Simulation summary

PtN2 in Pa-3, Sc substituting for Pt, 1 in 8
functional: PBEsol
computed largest energy gap near the Fermi level: 0.668 eV
computed HOMO-LUMO energy gap ΔEHL: 0.000 eV

Sr3Ta2O7 (strontium tantalum oxide) in I4/mmm, tetragonal, neutral tantalum-site vacancy, 24-atom host supercell, chemical potentials taken from the elemental phases
functional: optPBE-vdW
remark: doubtful: it includes the strain energy of another functional's geometry
formation energy: 3.99 eV

Ta4Nb2C3 in P31m
functional: r2SCAN
density of states within about 0.4 eV of the Fermi energy: 0.277 states/eV per atom

intermetallic ScPt2Zn2Ga2 in R-3m, rhombohedral, neutral scandium-on-gallium antisite defect, supercell size: 28 atoms
functional: r2SCAN
mean radial displacement of the defect's first coordination shell (positive outward): 0.048 Å
displacement d_max of the most displaced host atom: 0.192 Å

Li2RaSnSe4 (lithium radium tin selenide) in I-42m, tetragonal
functional: PET-MAD-S 1.6 (machine-learned potential)
K0: 37 GPa

intermetallic V2MoMn in F-43m, cubic
functional: HSE06
computed bandgap: 0.00 eV

MgWO4 (magnesium tungsten oxide) in C2/c, monoclinic
functional: rev-vdW-DF2
formation energy: -2.56 eV atom⁻¹
measured: MgWO4 (P2/c): formation enthalpy = -345.2 kcal/mol, or -2.495 eV/atom (298 K)

CsNa2H3 (cesium sodium hydride) in Immm, orthorhombic, (010) face, d_slab = 9.5 Å
functional: BLYP+SOC
ionization energy: 3.84 eV

intermetallic Cr2Ir in Fd-3m, cubic, neutral iridium-site vacancy, supercell size: 24 atoms
functional: HSE06
density of states within about 0.4 eV of the Fermi energy: 0.542 states/eV per atom

YRu2Ge2 in I4/mmm, (100) surface, 8.4 Å film
functional: r2SCAN
surface energy: 2.09 J/m²

Sc2Pd in Fd-3m, Ag substituting for Pd, 1 in 8
functional: r2SCAN
a-axis length: 12.49 Å
average distance from the dopant site to its 12 nearest neighbors: 3.018 Å
volume change per atom: 1.114 %

LiSnAs in R-3m, Ge substituting for As, 25% Ge
functional: TPSS
computed HOMO-LUMO energy gap ΔEHL: 0.000 eV

intermetallic Sc2ZrGa9 in P4/mmm, tetragonal, neutral interstitial carbon atom, 48-atom host supercell, chemical potentials taken from the elemental phases
functional: PET-OMat-S (machine-learned potential)
formation energy: 1.92 eV

intermetallic YScPd(10-10) slab in P-62m, hexagonal, d_slab = 6.1 Å
functional: r2SCAN
density of states within about 0.2 eV of the Fermi energy: 1.573 states/eV per atom

intermetallic Co2AgSn4(0001) slab in R-3m, rhombohedral, d_slab = 9.0 Å
functional: PET-OMat-S (machine-learned potential)
surface energy: 0.76 J/m²

In2GaAl3N6 (indium gallium aluminum nitride) in Pm, monoclinic, boron on the aluminum site (site 3 of 3), site fraction 1/6
functional: r2SCAN
a-axis length: 4.496 Å
lattice constant b: 3.206 Å
c: 9.721 Å
average distance from the dopant site to its 4 nearest neighbors: 1.699 Å
volume change per atom: -3.704 %